NiPS4 (P-1, No. 2) by r2SCAN+rVV10 (remark: without LO-TO splitting) => highest zone-center phonon 611 cm-1
SrAg2F6 (P21/m, No. 11) by r2SCAN meta-GGA (remark: without LO-TO splitting) => highest zone-center phonon 414 cm-1
Cd2Mn3O8 (C2/m, No. 12) by r2SCAN+U (remark: without LO-TO splitting) => highest zone-center phonon 692 cm-1
Ca2TeSe (R-3m, No. 166) by r2SCAN+rVV10 (remark: without LO-TO splitting) => highest zone-center phonon 242 cm-1
BaZnBe2(BO3)2F2 (P-3, No. 147) by r2SCAN meta-GGA (remark: without LO-TO splitting) => highest zone-center phonon 1254 cm-1
Dy4Rh7Ge6 (Im-3m, No. 229) by r2SCAN meta-GGA (remark: without LO-TO splitting) => highest zone-center phonon 254 cm-1
Ba4CoNbO8 (Cmmm, No. 65) by r2SCAN+U (remark: without LO-TO splitting) => highest zone-center phonon 738 cm-1
GaAl3Sb4 (P-43m) by r2SCAN+rVV10 (remark: without LO-TO splitting) => highest zone-center phonon 336 cm-1
hafnium oxysulfide (HfOS) (P213, No. 198) by r2SCAN meta-GGA (remark: without LO-TO splitting) => highest zone-center phonon 597 cm-1
PrZr2F11 (Ibam, No. 72) by r2SCAN meta-GGA (remark: without LO-TO splitting) => highest zone-center phonon 646 cm-1
Cu3NiO(PO4)2 (P21/c, No. 14) by r2SCAN+U (remark: without LO-TO splitting) => highest zone-center phonon 1150 cm-1
Ca3Al2P4 (C2/c, No. 15) by r2SCAN meta-GGA (remark: without LO-TO splitting) => highest zone-center phonon 435 cm-1